Crystal	System	Functional	Shortest bond length O-Mg [Å]	Longest bond length O-Mg [Å]	Bond length O-C (to the adsorbate) [Å]
clean MgO(100)	surface O atom (bonded to 4 Mg, and to C of the adsorbate; 0.3 Å above the adsorbate-free surface's top heavy atom) beside intact adsorbed W(CO)6, at a coverage of 0.71/nm²	r2SCAN+rVV10	2.11	2.36	1.41